{"compound": "trigonal NaGaH4", "space_group": "P3_121, No. 152", "method": "DFT-r2SCAN", "shear modulus [GPa]": 9, "Young's modulus E [GPa]": 22}
{"compound": "ZrNi3Au2", "space_group": "P63mc", "system": "no spin", "method": "DFT-r2SCAN", "shear modulus [GPa]": 58, "Young's modulus E [GPa]": 158}